r²SCAN predicts that tetragonal Be2ZnHgTe4 [I-4, tetragonal] has an ion-clamped dielectric constant (r²SCAN) of 8.38. r²SCAN gives Li3Mn3Sn2 [Cmmm] a calculated bandgap energy of 0.00 eV. r²SCAN+rVV10 gives tetragonal InCdHgAgS4 [I-4, tetragonal] a strongest IR peak position of 223 cm⁻¹, an IR intensity of the strongest mode of 1084 km/mol per formula unit, a summed intensity of all IR-active modes per unit volume of 12.18 km/mol per Å³, a relative contribution of the strongest band to the total infrared intensity of 45 % and a highest zone-centre vibrational wavenumber excluding the longitudinal-optical (LO) shift of 315 cm⁻¹. r²SCAN+rVV10 predicts that CoSiSe [P21/c] has an E_form of -0.33 eV per atom. Meep, on r²SCAN with the gap of HSE06 predicts that SrMgZnN2 [C2/m] has an extinction ratio of the wire-grid polariser at a wavelength of 193 nm of 25.1 dB and a transmittance of the wire-grid polariser at a wavelength of 193 nm of 28 %. r²SCAN+rVV10 with the gap of HSE06, with independent particles predicts that La8As2O8Se [C2/m] has a film k at 193 nm of 1.22 and a film n at 193 nm of 2.05. In experiments on BaS (Fm-3m), the density is 4.25 g/cm³ (cubic, 298 K) and the cohesive energy is 4.7 eV per atom (from formation heats). r²SCAN gives rock salt BaS a ρ of 4.24 g/cm³, an E_compound − E_competing phases of -330 meV atom⁻¹ and an atomization energy per atom of 4.92 eV per atom. r²SCAN predicts that rhombohedral MgCa5Sr4Te10 [R-3m, rhombohedral] has a calculated bandgap energy of 1.93 eV. r²SCAN predicts that monoclinic Sn4Sb [C2/m, monoclinic] has a calculated bandgap energy of 0.00 eV. r²SCAN predicts that orthorhombic Cu3TaPo4 [Fmm2, orthorhombic] has a calculated bandgap energy of 0.99 eV. r²SCAN predicts that orthorhombic HfLu3N4 [Cmmm, orthorhombic] has a shear modulus of 169 GPa and an E of 402 GPa. r²SCAN predicts that monoclinic Ag5NaSi3O9 [P2_1/c, monoclinic] has an incompressibility of 53 GPa.